Simulation summary

Calculations on the manganese chromium aluminum boride MnCr3Al2B4 (space group #8) with optB88-vdW+SOC (remark: doubtful: it includes the strain energy of another functional's geometry) yield a mixing energy relative to Mn2AlB2 and Cr2AlB2 in the Cmmm structure of -10.74 meV/atom.